Calculated properties

Within r2SCAN+rVV10, a C atom (bonded to H, 2 C and Co, and to Ti of the surface; C-C 1.43 Å, C-Co 2.16 Å, C-surface Ti 2.33 Å) of intact adsorbed CoCp2 on bare (001) surface of C54-TiSi₂ (surface coverage 0.64 nm⁻²) (remark: the thin slab distorts; the surface is metastable, as it has a lower form; partly dissociated, with a bond stretched by over 18%) is found to have a bond length C-H of 1.11 Å and a height above the adsorbate-free surface's top heavy atom of 2.6 Å.

Within r2SCAN, an In atom (bonded to 6 O; 2.92 Å from the defect) at interstitial H (charge -1; as a hydroxyl; nearest metals Zn at 2.6 Å, In at 2.7 Å, In at 2.7 Å, In at 2.7 Å and In at 2.9 Å) in a-InGaZnO₄ cooled at a rate of 270 × 10¹² K/s (remark: not checked against measurements; a learned potential made the glass; it may ionize in a larger cell; metals trap two of the electrons, and in HSE06 such forms are almost never as stable as charge +1; without the cell's charged background, about 0.2 eV higher per unit of positive charge; with the core hole its sign may differ) is found to have an initial-state In 1s binding-energy shift (relative to its element's mean in the defect-free film) of -0.46 eV and an initial-state In 1s binding-energy shift (relative to the same atom without the defect) of -0.09 eV.

Within scalar-relativistic r2SCAN, a pair of neutral He and Te atoms in vacuum (lowest state found, V(r)/(Z_1Z_2e²/4πε_0r)) (remark: not checked against measurements) is found to have a screening function (1.4 Å apart) of 0.00400, a screening function (1.5 Å apart) of 0.00314, a screening function (1.6 Å apart) of 0.00261, a screening function (1.8 Å apart) of 0.00215, a screening function (2 Å apart) of 0.00157 and a screening function (2.2 Å apart) of 0.000943.

Within LAK, NaTl-type LiZn [Fd-3m] (r2SCAN structure) is found to have a product ρλ of resistivity and mean free path (constant mean free path) of 8.41 ×10⁻¹⁶ Ω m².

Within HISS, N_O in amorphous In-Ga oxide (In:Ga = 2:1) (where the host O had bonds of 1.83 Å to Ga and 2.03 and 2.11 Å to In, Fermi level at the bottom of the conduction band, with respect to 1/2 N₂ and 1/2 O₂) (remark: a learned potential made the glass; not checked against measurements, and a related check on crystals missed; a single hole may be bound too weakly; one site in one model) is found to have a formation energy (charge 0) of 4.88 eV.

Within r2SCAN+rVV10, a free-standing HfO₂ slab (parent phase: tetragonal P42/nmc, orientation: (101), cation layers: 5) (Miller indices based on a 3.6 × 3.6 × 5.2 Å unit cell, each surface carrying 4 extra O in peroxide form per 45 Å² cell) (remark: not checked against measurements; the film left that phase as it relaxed, and what it became depends on the search) is found to have an excess stress per face along the cell's 7.13 Å edge (positive if tensile) of -2.15 N/m, an excess stress per face perpendicular to the cell's 7.13 Å edge (positive if tensile) of 1.04 N/m and a magnitude of the shear excess stress per face along the cell's 7.13 Å edge of 2.13 N/m.

Within PBEsol, Mo self-diffusion in bulk bcc Mo (remark: the same calculation in r2SCAN missed its lab check) is found to have an activation energy including any defect formation of 4.22 eV.

CHCHC* → CHC* + CH* on Co(0001) was studied in RPBE//rev-vdW-DF2 (remark: the barrier may be too low, as DFT didn't follow the whole path), where its activation barrier from the adsorbed reactant equals 0.91 eV.